First-principles data

Compound, Symmetry, Case, Theory, Remark, E_bind for the most energetically favourable geometry found (positive if bound) [eV]
Cu, Fm-3m, "W-N pair (W on Cu's site and interstitial N), 108-site supercell", r²SCAN, not checked against measurements, 1.356